DFT results

formula & symmetry & case & functional & result \\
\hline
B1 Co6 Hf2 (111) surface & Fm-3m, #225 & slab thickness = 17.2 Å & DFT (PBEsol) & γ_surf 2.83 J/m^2 \\
Ca1 Pt7 Si2 Sr2 & C2/m, #12 & barium dopant on a strontium site (BaSr), 1/6 substitution & HSE06 hybrid DFT & density of states within about 0.4 eV of the Fermi energy 0.284 states/eV per atom \\
Ag1 Cu3 Ti4 Zr4 & Cm, #8 & - & r2SCAN meta-GGA & heat of formation -0.09 eV per atom \\
In3NP2 & Cmc21 & (110) surface, 11.5 Å film & vdW-DF-C09 & electron affinity χ 4.43 eV \\
Hf2 S5 Te3 Zr2 & P1, #1 & - & r²SCAN+D3(BJ) & a 3.768 Å; length of lattice vector b 6.513 Å; c 13.19 Å \\
Ba2 Ir1 O6 (110) surface & Fm-3m, #225 & slab thickness = 8.6 Å & HSE06 hybrid DFT & density of states within about 0.2 eV of the Fermi energy 0.504 states/eV per atom \\
Ca2 Ge3 Pd2 Sn1 & Cm, #8 & - & DFT (PBEsol) & density of states within about 0.4 eV of the Fermi energy 0.346 states/eV per atom; mixing energy relative to CaPdSn2 and CaPdGe2 in the Cmcm structure 11.84 meV per atom \\
Ra2YMoO6 & Fm-3m & (110) surface, 8.9 Å film & r2SCAN meta-GGA & work function 2.80 eV \\
Ir1 Pd1 Si2 (010) surface & P21/m, #11 & slab thickness = 8.8 Å & PET-OMat-S (machine-learned potential) & γ_surf 1.65 J/m^2 \\
Bi1 Ga1 Hf2 Ni2 & Fdd2, #43 & selenium dopant on a bismuth site (SeBi), 1/4 substitution & PET-MAD-S 1.6 (machine-learned potential) & energy of substitution -0.47 eV \\
Se8 Sn1 V2 Zr1 & C2, #5 & atomically thin sheet, thickness of 2 layers & r2SCAN meta-GGA & valence band maximum below the vacuum level 5.86 eV \\
At4 Mg1 Sn1 & C2/m, #12 & - & PET-MAD-S 1.6+D3(BJ) (machine-learned potential) & V/N 40.8 Å3/atom \\